Computed values

Q: What does PBEsol on r²SCAN+rVV10 geometries give for a freestanding ZrO$_{2}$ membrane with (001) faces and 4 cation layers, derived from the polar oIII polymorph (Pca2_1) (spontaneous polarization along c, (1×2) supercell, 1 O²⁻/53 Å² shifted from the − face to the + face) (remark: not checked against measurements; it may have no barrier to the lower form; only metastable)?
A: The surface energy (mean of both faces) is 1.75 J/m², the energy relative to the bulk monoclinic (P21/c) phase is 780.7 meV per cation and the vacuum level at the polarization's positive face minus that at its negative face is -0.81 eV.